First-principles data

ZrMnNi$_6$ [P4/mmm] by AM05 -> magnetic moment 0.54 μB per atom
Zr$_2$MnPt$_9$ [P4/mmm] by r2SCAN meta-GGA -> theoretical band gap 0.00 eV